Simulation summary

Within hybrid DFT (HSE06), intermetallic Zr$_4$NiCu (space group P4/mcc) is found to have an average DOS within approximately ±0.4 eV of the Fermi level of 0.866 states/eV per atom.

Within OFR2, ruthenium boride (Ru$_2$B$_3$) (space group P6$_3$/mmc) is found to have an average DOS within approximately ±0.4 eV of the Fermi level of 0.205 states/eV per atom.

Within DFT (r2SCAN), ordered Mg$_{0.125}$Cd$_{0.875}$Te (space group I$\bar{4}$2m) is found to have a lattice parameter along the a axis of 6.549 Å and a c of 26.16 Å.

Within hybrid DFT (HSE06), the (100) surface of titanium molybdenum nitride (Ti$_4$MoN$_4$) (space group I4/m) (6.6 Å film) is found to have a calculated E$_{gap}$ of 0.00 eV.

Within rVV10, a neutral Ta-on-Sn antisite in Ta3Sn (space group P4/mmm) (32-atom cell, Ta-rich) (remark: doubtful: it includes the strain energy of another functional's geometry) is found to have a formation energy of 0.20 eV.

A Zn-for-Ga substitution (ZnGa) in intermetallic La$_2$Cu$_2$Ga (space group P4/mbm) (1 in 6) was studied in DFT (r2SCAN), where its average DOS within approximately ±0.4 eV of the Fermi level equals 0.705 states/eV per atom.

The (11-20) surface of Sr2ScBiO6 (space group R-3) (5.8 Å film) was studied in hybrid DFT (HSE06), where its calculated E$_g$ (direct) equals 3.088 eV.

Y$_2$Pd$_6$PS$_7$ (space group Cm) (close pair) was studied in optB88-vdW, where its average DOS within approximately ±0.4 eV of the Fermi level equals 0.252 states/eV per atom.